DFT results

[GGA-PBEsol] NaSr2Nb3O10 in P4/mmm: frequency of the lowest Γ-point optical mode (negative values denote imaginary frequencies) = -114.0 cm⁻¹, one-third of the trace of the high-frequency dielectric tensor = 4.512, direction-averaged n(0) = 2.124, linear birefringence (e-ray index minus o-ray index) = -0.229